{"formula": "InGaZnO4 in a low-density amorphous state at 5.53 g/cm³", "case": "O atom (neighbours Ga at 1.82 Å (which has 4 O), Zn at 1.94 Å (4 O), Zn at 1.96 Å (4 O); 2.59 Å from the defect) at interstitial H (charge 0; as H on metal; nearest metals Zn at 1.7 Å, Zn at 1.8 Å, Ga at 2.6 Å, Ga at 3.3 Å and Zn at 3.3 Å)", "xc": "LAK on r2SCAN geometries", "remark": "a learned potential made the glass; this form is never the stable one in HSE06", "isotropic component of the ¹⁷O hyperfine tensor [MHz]": -27.0, "¹⁷O hyperfine tensor eigenvalue closest to zero [MHz]": -16.5, "intermediate-magnitude principal component of the oxygen-17 hyperfine interaction [MHz]": -16.8, "¹⁷O HFC tensor principal value of greatest magnitude [MHz]": -47.6}
{"formula": "non-crystalline Ga2O3", "case": "O atom (neighbours Ga at 1.91 Å (which has 5 O), Ga at 1.93 Å (4 O), Ga at 1.94 Å (3 O); 2.9 Å from the defect) at an O vacancy holding one H (charge 0; as H on metal; the missing O was bonded to 3 Ga; nearest metals Ga at 1.7 Å, Ga at 2.0 Å, Ga at 2.2 Å, Ga at 3.0 Å and Ga at 3.4 Å)", "xc": "LAK on r2SCAN geometries", "remark": "not checked against measurements; a learned potential made the glass; this form is never the stable one in HSE06", "isotropic component of the ¹⁷O hyperfine tensor [MHz]": -104, "¹⁷O hyperfine tensor eigenvalue closest to zero [MHz]": -95.0, "intermediate-magnitude principal component of the oxygen-17 hyperfine interaction [MHz]": -95.0, "¹⁷O HFC tensor principal value of greatest magnitude [MHz]": -121}